Computed values

Crystal  Functional  Remark  Result
CHCCHCHCHCHO* dissociation to CHCCHCCHCHO* + H* at the (0001) surface of ruthenium  harmonic transition-state theory on RPBE//rev-vdW-DF2  -  log10 k_f(200 °C) in s⁻¹ 10.0; log10 k_f(300 °C) in s⁻¹ 10.6; log10 k_f(400 °C) in s⁻¹ 11.0; base-10 logarithm of the per-site reverse rate constant in s⁻¹ at 300 °C and unit coverages 7.2
CHOH* fragmentation step giving CH* + OH* on an Mo(111) slab  harmonic transition-state theory on RPBE//rev-vdW-DF2  -  log10 k_f(200 °C) in s⁻¹ 11.1; log10 k_f(300 °C) in s⁻¹ 11.5; log10 k_f(400 °C) in s⁻¹ 11.8; base-10 logarithm of the per-site reverse rate constant in s⁻¹ at 300 °C and unit coverages -3.6
elementary step cyclo[CCH2CH2CHCHCH2CHCH]* + O* -> cyclo[CCCH2CH2CHCHCH2CH]* + OH* on the Rh(211) surface  harmonic transition-state theory on r2SCAN+rVV10//rev-vdW-DF2  the same calculation in rev-vdW-DF2 missed its lab check on barriers; the slab's lower magnetic state isn't used  log10 of the forward rate constant in site⁻¹ s⁻¹ at 200 °C and unit coverages 2.3; log10 of the forward rate constant in site⁻¹ s⁻¹ at 300 °C and unit coverages 4.2; log10 of the forward rate constant in site⁻¹ s⁻¹ at 400 °C and unit coverages 5.5; base-10 logarithm of the per-site reverse rate constant in s⁻¹ at 300 °C and unit coverages -0.2